{"formula": "C interstitial inside the layer of free-standing monolayer 2H-MoTe2", "xc": "rev-vdW-DF2", "remark": "not checked against measurements", "binding energy of the free neutral atom to the sheet (positive if bound) [eV]": 5.31}